Calculated properties

- hydroxylated β-Ga2O3(010) surface with 5.8 terminal and 5.8 bridging OH groups per nm², surface Ga atom (bonded to 3 O, and to N of the adsorbate; 1.6 Å below the adsorbate-free surface's top heavy atom) beside the adsorbed product of the step OH* + N2H4 → NHNH2* + H2O, 0.73 nm⁻² coverage: r²SCAN+rVV10 (remark: the product may have lower forms) shortest bond length Ga-O 1.84 Å, longest bond length Ga-O 1.90 Å, bond length Ga-N (to the adsorbate) 1.87 Å